Calculations on SnGeTe2 in R3m with r2SCAN+rVV10 yield a crystal density of 6.29 g/cm^3.